Calculations on an O atom (bonded to 4 In; 3.20 Å from the defect) at an O vacancy holding one H (charge +1; as H on metal; the missing O was bonded to 4 In; nearest metals In at 2.0 Å, In at 2.1 Å, In at 2.2 Å, In at 2.9 Å and In at 3.5 Å) in In2O3 in the amorphous state with r²SCAN (remark: not checked against measurements; a learned potential made the glass; without the cell's charged background, about 0.2 eV higher per unit of positive charge; with the core hole its sign may differ) yield an O 1s BE shift (initial state only) vs. mean O BE of the defect-free film of 0.00 eV and an initial-state ΔBE(O 1s) vs. the same atom without the defect of -0.12 eV.

With r²SCAN, we obtain for an O atom (bonded to 2 In and 2 Ga; 2.86 Å from the defect) at an O vacancy holding two H (charge 0; as two H on metals; the missing O was bonded to 1 In and 2 Ga; nearest metals Ga at 1.8 Å, In at 2.2 Å, Ga at 2.4 Å, Ga at 3.4 Å and Ga at 3.8 Å) in amorphous In-Ga-Zn oxide (In:Ga:Zn = 2:3:1) (remark: not checked against measurements; a learned potential made the glass; with the core hole its sign may differ) an O 1s BE shift (initial state only) vs. mean O BE of the defect-free film of -0.12 eV and an initial-state ΔBE(O 1s) vs. the same atom without the defect of 0.01 eV.

With r²SCAN, we obtain for an O atom (bonded to 1 In, 1 Ga and 1 Zn; 3.53 Å from the defect) at an O vacancy (charge +2; the missing O was bonded to 4 In; nearest metals In at 2.3 Å, In at 2.4 Å, In at 2.4 Å, Zn at 2.8 Å and In at 3.3 Å) in amorphous In-Ga-Zn oxide (In:Ga:Zn = 1:1:2) (remark: not checked against measurements; a learned potential made the glass; includes a lasting rearrangement of the glass; without the cell's charged background, about 0.2 eV higher per unit of positive charge; with the core hole its sign may differ) an O 1s BE shift (initial state only) vs. mean O BE of the defect-free film of -0.46 eV and an initial-state ΔBE(O 1s) vs. the same atom without the defect of -0.02 eV.

Calculations on an O atom (bonded to 4 In; 2.99 Å from the defect) at interstitial H (charge +1; as a hydroxyl; nearest metals In at 2.7 Å, In at 2.7 Å, In at 2.8 Å, Ga at 3.0 Å and Ga at 3.4 Å) in amorphous ternary oxide containing indium and gallium in a mole ratio of 1 to 1 with r²SCAN (remark: not checked against measurements; a learned potential made the glass; without the cell's charged background, about 0.2 eV higher per unit of positive charge; with the core hole its sign may differ) yield an O 1s BE shift (initial state only) vs. mean O BE of the defect-free film of 0.65 eV and an initial-state ΔBE(O 1s) vs. the same atom without the defect of 0.32 eV.

Calculations on an O atom (bonded to 3 Ga and 1 Zn; to 2 Ga and 1 Zn without the defect; 2.67 Å from the defect) at an O vacancy with one H 2.2 Å away (charge -1; as H on metal; the missing O was bonded to 2 Ga and 1 Zn; the metals nearest to the vacant site are Ga at 1.2 Å, Zn at 1.9 Å, Ga at 2.4 Å, Ga at 2.7 Å and Zn at 3.1 Å) in amorphous ternary oxide containing gallium and zinc in a mole ratio of 2 to 1 with r²SCAN (remark: not checked against measurements; a learned potential made the glass; metals trap two of the electrons; without the cell's charged background, about 0.2 eV higher per unit of positive charge; with the core hole its sign may differ) yield an O 1s BE shift (initial state only) vs. mean O BE of the defect-free film of 0.79 eV and an initial-state ΔBE(O 1s) vs. the same atom without the defect of 0.82 eV.

With r²SCAN, we obtain for an O atom (bonded to 2 In and 2 Zn; 2.98 Å from the defect) at an O vacancy (charge 0; the missing O was bonded to 1 In, 1 Ga and 1 Zn; nearest metals Ga at 1.7 Å, Zn at 1.7 Å, In at 2.2 Å, In at 3.0 Å and Zn at 3.3 Å) in a-In–Ga–Zn–O with cation ratio In:Ga:Zn = 2:1:3 (remark: not checked against measurements; a learned potential made the glass; with the core hole its sign may differ) an O 1s BE shift (initial state only) vs. mean O BE of the defect-free film of 0.25 eV and an initial-state ΔBE(O 1s) vs. the same atom without the defect of 0.09 eV.

With r²SCAN, we obtain for an O atom (bonded to 3 Ga; 3.21 Å from the defect) at an O vacancy with two H 4.2 and 7.2 Å away (charge +2; as one H on metal and a hydroxyl; the missing O was bonded to 3 Ga; the metals nearest to the vacant site are Ga at 1.9 Å, Ga at 2.2 Å, Ga at 2.3 Å, Ga at 3.0 Å and Ga at 3.0 Å) in amorphous In-Ga oxide (In:Ga = 1:5) (remark: not checked against measurements; a learned potential made the glass; without the cell's charged background, about 0.2 eV higher per unit of positive charge; with the core hole its sign may differ) an O 1s BE shift (initial state only) vs. mean O BE of the defect-free film of 0.01 eV and an initial-state ΔBE(O 1s) vs. the same atom without the defect of 0.03 eV.

Calculations on an O atom (bonded to 1 Ga and 2 Zn; 3.33 Å from the defect) at an O vacancy with one H 2.1 Å away (charge -1; as H on metal; the missing O was bonded to 1 In, 1 Ga and 1 Zn; the metals nearest to the vacant site are Zn at 1.5 Å, Ga at 1.6 Å, In at 2.4 Å, Ga at 3.1 Å and Zn at 3.3 Å) in amorphous In-Ga-Zn oxide (In:Ga:Zn = 1:3:2) with r²SCAN (remark: not checked against measurements; a learned potential made the glass; the structure isn't a minimum in HSE06; metals trap two of the electrons, and in HSE06 such forms are almost never as stable as charge +1; without the cell's charged background, about 0.2 eV higher per unit of positive charge; with the core hole its sign may differ) yield an O 1s BE shift (initial state only) vs. mean O BE of the defect-free film of -0.54 eV and an initial-state ΔBE(O 1s) vs. the same atom without the defect of -0.27 eV.